Calculated properties

Compound; Symmetry; Case; experiment; Theory; Theoretical E_g [eV]
monoclinic Cr1 Mo5 N8 Zr2; P2/m; -; -; WC; 0.00
rock-salt CsF; -; -; band gap = 9.8 eV (single crystal, direct); r2SCAN+rVV10; 6.07
monoclinic Ge1 O8 Si3; P2/m; +1% uniaxial strain along [100]; -; PBEsol; 3.80
tetragonal La1 Nb1 O8 Si2; I-4m2; -; -; PBEsol; 2.25
orthorhombic Ge3 S1 Se3 Sn1; Pmm2; +1.5% uniaxial strain along [001]; -; HSE06; 0.00
tetragonal Cu2 S4 Sn1 Zn1; I-42m; -0.8% uniaxial strain along [001]; -; r2SCAN; 0.37
orthorhombic La1 Sb2; Cmce; +1.2% biaxial strain in the (001) plane; unstrained La1 Sb2 (Cmce): band gap = 0 eV (a metal, no gap); PBEsol; 0.00
rutile TiO2; P42/mnm; +1.5% biaxial strain in the (001) plane; unstrained TiO2 (rutile, P42/mnm): band gap = 3.05 eV (298 K); LDA; 1.83
hexagonal Al1 Cd1 S7 Y3; P6_3; +1.5% biaxial strain in the (0001) plane, other dimensions held; -; PBE0@PBE; 4.05
tetragonal Hf1 Ta1; I4_1/amd; -; -; revPBE; 0.00
tetragonal Ba2 In1 Nb1 O6; P4/mmm; -; -; HSEsol; 1.18
orthorhombic Cl2 I2 Ta1; Immm; -; -; PBE0@PBE; 2.62
CdPtCl6; R-3m; -; -; HSE06@PBE; 3.01
rhombohedral Mg1 O2 Zn1; R-3m; -; Mg0.5Zn0.5O (alloy): band gap = 4.5 eV (film); GW (G0W0 from PBE); 4.53
monoclinic Cu1 Ga1 Mg4 O6; P2/m; at 2 GPa; -; mBJ; 0.91
orthorhombic Ga1 N6 Y5; Amm2; -; -; HSE06@PBE; 1.63